Computed values

- AlAgZr (P-6m2, hexagonal), -0.75% uniaxial strain along [0001]: BLYP minimum optical phonon frequency ω_min at the Γ point (imaginary modes negative) 94.82 cm⁻¹
- Bi2BaO4 (C2/m, monoclinic), +2.4% biaxial strain in the (100) plane: r²SCAN+D3(BJ) minimum optical phonon frequency ω_min at the Γ point (imaginary modes negative) 36.22 cm⁻¹
- ZnFeY2C (P4/mmm, tetragonal), +3.6% uniaxial strain along [110], other dimensions held: PET-OMat-S (machine-learned potential) minimum optical phonon frequency ω_min at the Γ point (imaginary modes negative) 47.48 cm⁻¹
- FeZnSb (P4/nmm, tetragonal): r2SCAN (remark: doubtful: a missing or small moment may come from starting with too little spin, or none) minimum optical phonon frequency ω_min at the Γ point (imaginary modes negative) 110.9 cm⁻¹